Computed values

formula	space group	case	functional	remark	result
dimolybdenum nitride	I41/amd	-	PBEsol	-	net moment 0.00 μB/atom
ScCu2As2	P-3m1	-	r2SCAN	-	energy of formation -0.63 eV/atom
LaCd3(CN2)2F5	Cm	-	DD-RSH-CAM with spin-orbit coupling	-	calculated excess of the least direct gap over the band gap by DD-RSH-CAM 0.00 eV
Sc2OSe2	C2/m	-	derived from r²SCAN and from AFQMC on cohesion (with the RPA's size correction)	-	cohesive energy per volume by AFQMC 0.280 eV/Å³
A15 Ti3Ir	-	-	PBEsol	-	density 9.17 g/cm³; energy above competing phases -40 meV/atom; states at Fermi level 1.47 per eV per atom
Ti2Co3Sn2	R3m	-	r2SCAN	-	bulk modulus 150 GPa
ordered ZnTe0.8Se0.2	P3m1	-	AMSET (on r²SCAN's bands)	-	mobility of electrons in the cell 233.7 cm²/(V s); mobility of holes in the cell 118.1 cm²/(V s)
PuTl7	Fm-3m	-	r2SCAN	the magnetic order is undecided	net moment 0.72 μB/atom
PdAg4Au4	I4/mmm	-	r2SCAN	-	net moment 0.00 μB/atom
Ca6N3H2Br	P-3m1	-	r2SCAN	-	energy of formation -1.17 eV/atom
zinc-blende CdS	F-43m	-	AFQMC on cohesion (against r²SCAN+rVV10)	-	correction by AFQMC to the cohesive energy -0.12 eV per atom
Ti3Zn2O	P4132	-	r²SCAN+DMFT at 600 K with a fixed double counting, paramagnetic	-	paramagnet's gap by DMFT 0.0 eV; mass enhancement by DMFT 1.28; electronic heat capacity coefficient γ by DMFT, per formula unit 17.8 mJ/(mol K²); instantaneous local moment by DMFT 1.626 μB; lasting local moment by DMFT 0.26 μB
Mn3FeSi4	R3	double counting: fixed, bands: r2scan, kelvin: 600	r²SCAN+DMFT at 600 K with a fixed double counting, paramagnetic	-	paramagnet's gap by DMFT 0.0 eV; paramagnet's largest lasting local moment along one axis by DMFT 0.53 μB; largest instantaneous local moment along one axis by DMFT 1.89 μB
triarsenic acid	P-1	-	HSE06	-	calculated least direct gap 5.57 eV
orthorhombic lutetium nickelate	-	-	r2SCAN	-	net moment 0.20 μB/atom
Na4P4O12·4H2O	P-1	-	HSE06	-	calculated band gap 7.22 eV
LiMn4N4	I4/m	-	r2SCAN	-	net moment 0.00 μB/atom
(001)-oriented Ca2Ir2Ge surface	Immm	-	r2SCAN	-	work function 2.04 eV
(110)-oriented PrRhGe3 surface	I4mm	-	r2SCAN	-	surface energy 1.13 J/m2
LiPr4Sn8	Pmm2	-	r2SCAN	-	bulk modulus 57 GPa
LaAsS3	Pna21	-	r2SCAN	-	volume 23.9 Å³/atom
Co3Ga2Ge2	Immm	-	r2SCAN	-	net moment 0.21 μB/atom
Ti6MnRu5	Immm	(121) surface, no spin	r2SCAN	-	surface energy 3.07 J/m2
Ti4CoSb2	I4/mcm	-	r2SCAN	-	bulk modulus 95 GPa